Simulation summary

Q: What does r2SCAN give for Nb₂ON₂F (I4/mmm)?
A: The absolute reflectance anisotropy between polarizations at 633 nm is 10 points, the mean interband contribution to Im ε between 800 and 2500 nm is 3.1, the spectrally averaged (700–1350 nm) volume-normalised absorption of a small nanosphere in water is 20.9 μm² per μm³ and the spectrally averaged (400–700 nm) volume-normalised absorption of a small nanosphere in water is 11.0 μm² per μm³.

Q: What does r2SCAN give for Na₄Li₈Sn₃Sb (I4/mmm)?
A: The absolute reflectance anisotropy between polarizations at 633 nm is 2 points, the mean interband contribution to Im ε between 800 and 2500 nm is 13.8, the spectrally averaged (700–1350 nm) volume-normalised absorption of a small nanosphere in water is 27.3 μm² per μm³ and the spectrally averaged (400–700 nm) volume-normalised absorption of a small nanosphere in water is 4.7 μm² per μm³.